Computed values

r2SCAN meta-GGA gives neutral Cd on the Hg site (site 3 of 3) in rhombohedral ordered Cd$_{0.25}$Hg$_{0.75}$Te [R3m] (supercell size: 32 atoms) a mean outward shift of the defect site's first shell of neighbours of -0.006 Å and a largest shift of a host atom of 0.011 Å.